DFT results

ZnMoN₂ in P6₃mc ((101̄0) biaxial strain, ε_∥ = +3%, ε_⊥ = 0) was studied in r2SCAN meta-GGA (remark: without LO-TO splitting), where its maximum zone-center phonon frequency (no LO-TO splitting) equals 775 cm⁻¹.
Within GGA-PBEsol, NaLiCdO₂ in P3m1 (-3% (112̄0) biaxial strain) is found to have an atomic volume of 11.9 Å³/atom.
BaVBiO6 in P312 was studied in HSE06 hybrid DFT, where its theoretical energy gap equals 2.29 eV.
Mo₂SiGe₃ in Amm2 was studied in GGA-PBEsol, where its ρ(300 K) equals 26.3 μΩ cm.
Within r2SCAN meta-GGA, KRb₃Pd₂H₄ in Amm2 (-2.4% strain applied along the [010] axis) is found to have a strain energy E_s of 1.541 meV per atom and a σ_uniaxial (tensile > 0) of -0.923 GPa.
Within HSE06 hybrid DFT, Ga₃C in R3̄m (remark: doubtful: it includes the strain energy of another functional's geometry) is found to have a heat of formation of 0.49 eV atom⁻¹.
Within r2SCAN+rVV10, CdTi in P6̄m2 (constrained to the MgTi lattice) is found to have an average DOS within approximately ±0.2 eV of the Fermi level of 0.694 states/eV per atom.
TiTa₄Mo in C2/m (-1.5% strain applied along the [100] axis) was studied in EAM (force field), where its strain energy E_s equals 1.895 meV per atom and its σ_uniaxial (tensile > 0) equals -2.281 GPa.